formula; system; functional; remark; result
EtNH2 adsorbed on bare Mo(110); molecular adsorption, coverage 0.89 nm⁻²; r2SCAN+rVV10; this method missed its lab check; adsorption energy (negative if bound) -1.46 eV
tricarbonyl(2,3-dimethylbutadiene)ruthenium adsorbed on diamond(100)-(2×1), with one H on each dimer atom; coverage 0.99 per nm², intact; HSE06-D3//r2SCAN+rVV10; not checked against measurements; adsorption energy (negative if bound) -0.58 eV
2,2,6,6-tetramethyl-3,5-heptanedione (enol) adsorbed on Ru(0001), with a quarter layer of O in hcp hollows (2×2); coverage 0.57 per nm², intact; rev-vdW-DF2; not checked against measurements; adsorption energy (negative if bound) -1.01 eV
CoCp(CO)2 adsorbed on Si(100)-(2×1), with one F on each dimer atom; molecular adsorption, coverage 0.85 nm⁻²; r2SCAN+rVV10; "not checked against measurements; at best metastable, as a reacted form is lower in r2SCAN+rVV10"; adsorption energy (negative if bound) -0.62 eV
BH3/m-HfO2(-111) adsorption system, fluorinated surface with 18.3 fluorine atoms/nm²; molecular adsorption, coverage 0.76 nm⁻²; ωB97M-V//r2SCAN+rVV10; "not checked against measurements; counts from the monomer, though the vapour can be largely dimers; the surface is metastable, as it has a lower form"; adsorption energy (negative if bound) -0.76 eV
pyridine adsorbed on amorphous SiO2 with 4.1 Si-CH3 per nm²; molecular adsorption, coverage 0.69 nm⁻²; RPA+rSE@PBEsol//r2SCAN+rVV10; "not checked against measurements; one small patch, and a learned potential made the glass"; adsorption energy (negative if bound) -0.55 eV
surface-bound SiI3N(CH3)2 on silicon-terminated Mo3Si(110); -; optB88-vdW//rev-vdW-DF2; "the same calculation in rev-vdW-DF2 missed its lab check; an adsorbate has partly split"; "adsorption energy E_ads (negative = bound) -1.57 eV; formation energy referenced to gas-phase CH4, NH3, SiH4, HI and H2 -2.33 eV"
N,N'-dimethylacetamidine adsorbed on hydroxylated α-Al2O3(0001), with 15.3 bridging OH per nm²; molecular adsorption, coverage 0.73 nm⁻²; ωB97M-V//r2SCAN+rVV10; not checked against measurements; adsorption energy (negative if bound) -0.87 eV
atomic Cl adsorbed on Rh(211); -; optB88-vdW//rev-vdW-DF2; the same calculation in rev-vdW-DF2 missed its lab check; "adsorption energy E_ads (negative = bound) -3.84 eV; ΔE_form (ref. HCl(g) and H2(g)) -1.63 eV"
Ta(NtBu)(NEt2)3 adsorbed on hydroxylated anatase TiO2(001), with 4.7 terminal OH per nm²; coverage 0.39 per nm², intact; ωB97M-V//r2SCAN+rVV10; "not checked against measurements; the real surface's reconstruction is left out; at best metastable, as a reacted form is lower in r2SCAN+rVV10"; adsorption energy (negative if bound) -1.39 eV
SiCl4 adsorbed on the clean Ni(100) surface; molecular adsorption, coverage 1.04 nm⁻²; r2SCAN+rVV10; "this method missed its lab check; at best metastable, as a reacted form is lower in r2SCAN+rVV10"; adsorption energy (negative if bound) -0.71 eV
BuSH adsorbed on bare RuO2(110); molecular adsorption, coverage 0.85 nm⁻²; r2SCAN+rVV10 in VASP; "this method missed its lab check; may be in another magnetic state; the slab's magnetism is unchecked; the slab's magnetism is probably much exaggerated; at best metastable, as a reacted form is lower in r2SCAN+rVV10"; adsorption energy (negative if bound) -1.28 eV